Calculated properties

At the transition-state theory with Eckart tunneling on PW6B95-D3(BJ)//ωB97X-D3(BJ) level, the gas-phase protolysis Rh(EtCp)(chd) + N2H4 → Rh(NH2NH)(chd) + EtCpH (EtCpH: 1-ethylcyclopentadiene, chd: 1,3-cyclohexadiene) (remark: the same calculation in ωB97M-V missed its lab check on rates) shows a log10 k at 100 °C (high-pressure limit, k in cm³ molecule⁻¹ s⁻¹) of -37.6, a log10 k at 200 °C (high-pressure limit, k in cm³ molecule⁻¹ s⁻¹) of -32.7, a log10 k at 300 °C (high-pressure limit, k in cm³ molecule⁻¹ s⁻¹) of -29.5 and a log10 k at 400 °C (high-pressure limit, k in cm³ molecule⁻¹ s⁻¹) of -27.2.
At the LC-ωPBE-D3(BJ)/SMD//B3LYP-D4 level, the reaction of [SiF₃(SiH₂BH₃)]⁻ with H₂O in water to give [SiH₃(BH₃)]⁻ and SiF₃(OH) (undissociated species, c = 1 mol/L, pure H2O as implicit solvent only) (remark: checked against only a few measurements) shows a reaction free energy at 25 °C of -83.6 kJ mol⁻¹.
At the LAK on r2SCAN geometries level, a Zn atom (bonded to 4 O; 3.04 Å from the defect) at interstitial H (charge -1; as a hydroxyl; nearest metals Ga at 2.5 Å, In at 2.6 Å, Zn at 2.6 Å, Zn at 3.0 Å and In at 3.1 Å) in amorphous In-Ga-Zn-O (In:Ga:Zn = 3:2:1) (remark: such values missed their lab check; a learned potential made the glass; it may ionize in a larger cell; metals trap two of the electrons, and in HSE06 such forms are almost never as stable as charge +1; includes a lasting rearrangement of the glass) shows a zinc-67 quadrupolar coupling C_Q of 25.5 MHz.
According to HSE, the point defect Sc_In in InP (minimum-energy configuration at every charge state) has a ΔE_f (q = 0) at a hydrostatic volume change ΔV/V_0 = -1.5% of 8 meV, a ΔE_f (q = 0) at a hydrostatic volume change ΔV/V_0 = +1.5% of -8 meV, a strain-induced shift in formation energy under -2% in-plane biaxial strain on (001), charge state q = 0 of -2 meV, a strain-induced shift in formation energy under +2% in-plane biaxial strain on (001), charge state q = 0 of -20 meV, a change in defect formation energy at -1% strain under uniaxial stress along [110], charge state 0 of 1 meV and a change in defect formation energy at +1% strain under uniaxial stress along [110], charge state 0 of -4 meV.
At the PBE0-D3(BJ)/SMD//B3LYP-D4 level, acidic Ge–O hydrolysis (cluster: Ge(OH)₃-OGe(OH)₃, model for: GeO₂, etchant: aq. H₃O⁺) (microsolvated by 2 extra waters, 1 mol/L etchant, associative route, not the most favorable path found) (remark: this method missed its lab check; probably too high, as the hydronium must stay beside the bond) shows a Δ‡G at 25 °C (greatest increase from the reactants or any preceding local minimum) of 54.7 kJ mol⁻¹.
According to r2SCAN+rVV10, the reaction In(CH3)2* → InCH3* + CH3* (decomposition of an adsorbed fragment; the group's CH3 moves to a surface Al atom that is three or more bonds from its site, and its In atom bonds to a surface N atom that is two bonds from its site) at two bonded surface atoms (Al-H and N-In(CH3)2) on otherwise clean AlN(101̄0) (cell area 1.23 nm²) (remark: the saddle may be that of another motion) has a transition-state shift in the cell's outward dipole with respect to the surface before the reaction step of 0.14 e Å.
At the r2SCAN+rVV10 level, a freestanding (111)-oriented Hf₀.₅Zr₀.₅O₂ thin film 6 cation layers thick, cut from the ferroelectric orthorhombic Pca2_1 phase (polar axis c, Hf and Zr in alternate planes, 1×2 cell, with 2 × (OH⁻ added on the positive face and H⁺ added on the negative face), doped with 1 Si for Hf per 91 Å² cell, dopants in the middle layers) (remark: not checked against measurements) shows a mean change on doping in the bond vectors of cation layer 1, counted from the polarization's positive face of 0.01 angstrom, a mean change on doping in the bond vectors of cation layer 2, counted from the polarization's positive face of 0.02 angstrom, a mean change on doping in the bond vectors of cation layer 3, counted from the polarization's positive face of 0.05 angstrom, a mean change on doping in the bond vectors of cation layer 4, counted from the polarization's positive face of 0.17 angstrom, a mean change on doping in the bond vectors of cation layer 5, counted from the polarization's positive face of 0.07 angstrom and a mean change on doping in the bond vectors of cation layer 6, counted from the polarization's positive face of 0.03 angstrom.
At the HSE06-D3(BJ)//r2SCAN+rVV10 with a ωB97M-V cluster correction level, the etch step (*GeF)(*Si)2SiF + HF(g) → (*Si)2SiF2 + *GeHF (HF breaking the Si-Ge dimer bond) on Si0.5Ge0.5(100)-(2×1), with one F on each dimer atom (at the Si that starts bonded to F at 1.60, Si at 2.35, Si at 2.36 and Ge at 2.47 Å, whose 2.47 Å bond breaks, 1.22 nm² cell) (remark: not checked against measurements; one random arrangement of the alloy) shows an adsorption energy E_ads before reaction (negative = exothermic) of -0.50 eV.
According to binary-encounter-Bethe (BEB) theory on G0W0 levels//ωB97X-D3(BJ), gaseous Hf(NH2)2(NMe2) (name: diamido(dimethylamido)hafnium) (remark: not checked against measurements) has a peak electron-impact TICS of 20.5 Å² and an electron impact energy at maximum σ_ion of 69 eV.
At the r²SCAN level, a vacancy of P next to interstitial H in zinc-blende GaP (space group F-43m) (charge -1, Cs symmetry, local vibrational mode: the 3rd highest of 3, a bend or wag of H across its bond to Ga) (remark: less sure, as it changed much with one k-point) shows a ν_harm of 527 cm⁻¹.
At the r2SCAN-D4/SMD//B3LYP-D4 level, the aqueous cleavage of the Si-O bond of Si(OH)2-O in the ring Si(OH)2O(SiH2O)3 (a cluster model of SiO2) by HF2⁻ with NH4⁺ (3 further explicit waters, etchant at 1 mol/L, its parts already together, associative path) (remark: this method missed its lab check) shows a Δ‡G at 25 °C (greatest increase from the reactants or any preceding local minimum) of 39.7 kJ mol⁻¹ and a log10 of the per-bond transition state theory rate in s⁻¹ at 25 °C with 1 M preformed etchant complex of 5.8.
At the PBEsol + non-self-consistent spin-orbit coupling on rescaled r2SCAN geometries level, a free-standing (112) nanofilm (thickness 1.13 nm) of NbAs (space group I4₁md, #109) (10 atomic planes, asymmetric terminations, Nb-terminated upper surface with an ordered array of 3.2 F adatoms per nm², 300 K, current parallel to [111̄]) (remark: not checked against measurements; functionals differ widely on its moments) shows a conductance per unit width in the ballistic limit (Fermi energy shifted by -0.2 eV) of 1.84 G₀/nm, a conductance per unit width in the ballistic limit (Fermi energy shifted by -0.1 eV) of 2.53 G₀/nm, a conductance per unit width in the ballistic limit (Fermi energy shifted by +0.1 eV) of 2.77 G₀/nm and a conductance per unit width in the ballistic limit (Fermi energy shifted by +0.2 eV) of 2.65 G₀/nm.